DFT results

With r2SCAN+U, we obtain for Mg3MnFe4Mo4O16 (space group Cm, monoclinic) a density of 5.16 g/cm³ and an energy above competing phases of 13 meV/atom.
Calculations on GdIrSi (space group P213, cubic) with r²SCAN yield a density of 10.27 g/cm³, an energy above competing phases of 30 meV/atom, a cohesive energy of 6.31 eV/atom and a states at Fermi level of 0.25 per eV per atom.
With r2SCAN+U, we obtain for ErNi2ScO5 (space group P-1, triclinic) a density of 7.10 g/cm³ and an energy above competing phases of 37 meV/atom.
With r2SCAN+U, we obtain for Fe3GaO6 (space group Cm, monoclinic) a density of 5.03 g/cm³ and an energy above competing phases of 35 meV/atom.
With r2SCAN+rVV10, we obtain for CrRuO5 (space group P-421m, tetragonal) a density of 5.04 g/cm³, an energy above competing phases of 51 meV/atom, a cohesive energy of 4.98 eV/atom and a states at Fermi level of 0.16 per eV per atom.
With r²SCAN, we obtain for ZnSi2O5 (space group P21, monoclinic) a density of 3.11 g/cm³, an energy above competing phases of 23 meV/atom and a cohesive energy of 5.79 eV/atom.
Calculations on Lu2RuO6 (space group Pbca, orthorhombic) with r²SCAN yield a density of 8.26 g/cm³, an energy above competing phases of 29 meV/atom and a cohesive energy of 6.12 eV/atom.
Calculations on Fe4CoNiPd2Al8 (space group P4/mmm, tetragonal) with r2SCAN+rVV10 yield a density of 6.38 g/cm³, an energy above competing phases of 30 meV/atom and a states at Fermi level of 0.27 per eV per atom.
Calculations on PtIn2Se5 (space group I41/amd) with r2SCAN+rVV10 yield a density of 6.70 g/cm³, an energy above competing phases of 24 meV/atom and a cohesive energy of 3.68 eV/atom.
Calculations on K2Ca(SO4)2·H2O (space group P21/m) with r2SCAN+rVV10 yield a density of 2.67 g/cm³, an energy above competing phases of -4 meV/atom and a cohesive energy of 4.57 eV/atom. Experimentally, it has a density of 2.57 g/cm³ (syngenite, 298 K).
With r2SCAN+rVV10, we obtain for MnTa7Nb8S8 (space group P4mm, tetragonal) a density of 9.56 g/cm³, an energy above competing phases of 51 meV/atom, a cohesive energy of 6.61 eV/atom and a states at Fermi level of 0.54 per eV per atom.
Calculations on ordered Sc0.75Ga0.25N (space group P2/m, monoclinic) with r²SCAN yield a density of 4.71 g/cm³, an energy above competing phases of 146 meV/atom and a cohesive energy of 5.91 eV/atom.